Simulation summary

Task: estimate the r2SCAN+D3(BJ) result for CaH2O2 in P-3m1.
Answer: direction-averaged hole mass m_h (harmonic mean) 1.294 m_e

Task: estimate the LDA result for the neutral point defect Mg_Al in Al4CdMgO8 in F-43m (pure-element reservoirs, 28-atom supercell) (remark: doubtful: it includes the strain energy of another functional's geometry).
Answer: defect formation enthalpy ΔH_f 3.25 eV

Q: What does GGA-PBEsol give for HfMoN2 (11-20) in P-6m2 (slab thickness = 5.9 Å)?
A: The electronic density of states near the Fermi level (within about 0.2 eV) is 0.615 states/eV per atom.

Q: What does GGA-PBE give for LuO6ScY2 in R3 (remark: doubtful)?
A: The direction-averaged hole mass m_h (harmonic mean) is 2.574 m_e.